| formula | symmetry | theory | volume [Å³/atom] |
|---|---|---|---|
| Hf3S5Te | P31m | r2SCAN+D3(BJ) | 24.4 |